Calculated properties

Formula	Case	Functional	Remark	Ta 4f7/2 CLS relative to the substrate component [eV]	Initial-state contribution to the Ta 4f7/2 core-level shift relative to the substrate peak [eV]	Ta 4f7/2 core-level shift from the substrate line (final-state part only) [eV]
bare θ-TaN(0001), ending in Ta	surface Ta atom (bonded to 3 N, and to 2 Cl of the adsorbate; level with the adsorbate-free surface's top heavy atom) beside reacted MoO2Cl2 (split into ClMo (on Ta), 2 × O (on Ta) and Cl (on Ta)), adsorbate coverage of 1.12 per nm²	r2SCAN ΔSCF on r2SCAN+rVV10 geometries	its lab check passed, but had no case like this; the surface is metastable, as it has a lower form; other products may be lower	-0.43	-0.05	-0.38